Computed values

crystal & case & method & remark & quadrupole coupling C_Q of ¹⁷O [MHz] & field-gradient asymmetry η \\
\hline
amorphous InGaZnO4 (cooled at 270 K/ps) & O atom (bonded to 2 Ga and 1 Zn at 1.82 to 1.99 Å), defect-free, quenched sample 8 & r²SCAN & such values missed their lab check; a learned potential made the glass & 4.60 & 0.85 \\